Computed values

- In2Al2PSb3 (P1), Te substituting for Sb (site 1 of 3), 1 in 12: optB86b-vdW (remark: doubtful: it includes the strain energy of another functional's geometry) ΔE_sub 0.2 eV
- RhSr2BaO5 (Immm), In_Rh center, 1 in 4: MACE-MPA-0 (machine-learned potential) ΔE_sub -1.1 eV
- Sc4FeCo3 (I4/mmm), Rh substituting for Co (site 1 of 2), 1 in 12: DFT-r2SCAN ΔE_sub -1.6 eV
- AuLaS2 (C2/m), Pr_La center, 1 in 9: PET-OMat-S+D3(BJ) (machine-learned potential) ΔE_sub 0.4 eV
- PtZnCaGe2 (I-4m2), Cd_Ca center, 1 in 5: OFR2 (remark: doubtful: it includes the strain energy of another functional's geometry) ΔE_sub 2.7 eV
- HgZnS2 (P-4m2), P substituting for S, 1 in 16: DFT-PBEsol ΔE_sub 1.7 eV
- Cu2Sb-type AlMnGe (P4/nmm), Sb_Al center, 1 in 8: DFT-PBEsol ΔE_sub 1.4 eV
- Cu3AsTe4 (Pmn21), Pb substituting for As, 1 in 4: DFT-HSE06 ΔE_sub -0.2 eV
- Hf2TiPt2Ni2As4 (Pm), Pd substituting for Ni (9-fold site), 1 in 6: DFT-HSE06 ΔE_sub 0.0 eV
- NiCo2FeB4 (Pm), Ru_Fe center, 1 in 4: DFT-PBEsol ΔE_sub 0.7 eV
- Hf2TiN3 (P21/m), O substituting for N (next to 5 Hf and 1 Ti), 1 in 12: MACE-MPA-0 (machine-learned potential) ΔE_sub -1.4 eV
- GaSc2Y2N5 (R-3m), In_Sc center, 1 in 6: PET-OMat-S (machine-learned potential) ΔE_sub 4.5 eV
- Zr6NO (P-31c), F_O center, 1 in 4: SevenNet-0 (machine-learned potential) ΔE_sub 1.8 eV
- Fe5B2Si (I4/mcm), Ni_Fe center (3-fold site), 1 in 20: DFT (LDA) (remark: doubtful: it includes the strain energy of another functional's geometry) ΔE_sub 0.1 eV
- Pd14FeTa (P4/mmm), Pt_Pd center (site 4 of 5), 1 in 28: DFT-r2SCAN ΔE_sub -0.3 eV
- SnCa2O4 (Imma), Bi_Sn center, 1 in 4: DFT (LDA) (remark: doubtful: it includes the strain energy of another functional's geometry) ΔE_sub 2.6 eV